Simulation summary

When tetragonal La2YAl3O9 (space group P4/mmm, tetragonal) is calculated with r²SCAN (remark: doubtful), the hole conductivity effective mass (directional harmonic mean) is 0.959 m_e.
When InScN2 (space group P-4m2) is calculated with LAK, the hole conductivity effective mass (directional harmonic mean) is 1.171 m_e.
We ran r2SCAN+rVV10 on PbTeO3 (space group P21/m) (-1% uniaxial strain along [010]) and found that its hole conductivity effective mass (directional harmonic mean) is 1.870 m_e, its energy relative to the unstrained structure is 0.397 meV per atom and its uniaxial tensile stress (negative in compression) is -0.721 GPa.
We ran PBE on rhombohedral ordered Ga0.2Al0.8P (space group R3m, rhombohedral) and found that its hole conductivity effective mass (directional harmonic mean) is 0.321 m_e.
We ran rev-vdW-DF2 on GeSn2S3Se3 (space group Cm) (remark: doubtful) and found that its hole conductivity effective mass (directional harmonic mean) is 0.597 m_e.
When an atomically thin sheet of ordered In0.75Ga0.25Se0.75S0.25 (biaxial strain ε_∥ = +1.2%) is calculated with PBE (remark: doubtful), the hole conductivity effective mass (directional harmonic mean) is 5.591 m_e.
We ran RPBE on cubic Cs3LuBr6 (space group Fm-3m, cubic) (pressure: 1 GPa) (remark: doubtful) and found that its hole conductivity effective mass (directional harmonic mean) is 2.529 m_e.
When In3GaN4 (space group C2/m) (+1.6% biaxial strain in the (001) plane) is calculated with GLLB-SC, the hole conductivity effective mass (directional harmonic mean) is 0.588 m_e.
When rhombohedral YAlO3 (yttrium orthoaluminate) (space group R3m, rhombohedral) (cell parameters taken from ScAlO3) is calculated with PBEsol, the hole conductivity effective mass (directional harmonic mean) is 0.812 m_e.
When orthorhombic Ga2BP3 (space group Imm2, orthorhombic) (pressure: 5 GPa) is calculated with PBEsol, the hole conductivity effective mass (directional harmonic mean) is 0.248 m_e.
When monoclinic ordered Sc0.8In0.2N (space group C2/m, monoclinic) is calculated with PBEsol, the hole conductivity effective mass (directional harmonic mean) is 0.499 m_e.
We ran rev-vdW-DF2 on SnO (space group Cmc21) and found that its hole conductivity effective mass (directional harmonic mean) is 0.879 m_e.
When SnSiO4 (space group R-3m) (at 4 GPa) is calculated with r2SCAN+rVV10 (remark: doubtful), the hole conductivity effective mass (directional harmonic mean) is 3.750 m_e.
When AlB2N3 (space group Imm2) (+2.25% shear strain between [010] and [001]) is calculated with PBE (remark: doubtful), the hole conductivity effective mass (directional harmonic mean) is 0.762 m_e.
When rhombohedral MgPbO3 (space group R3c, rhombohedral) is calculated with PBEsol (remark: doubtful), the hole conductivity effective mass (directional harmonic mean) is 1.861 m_e.
We ran WC on tetragonal ordered Ge0.5Si0.5O2 (space group I4_1md, tetragonal) and found that its hole conductivity effective mass (directional harmonic mean) is 1.261 m_e.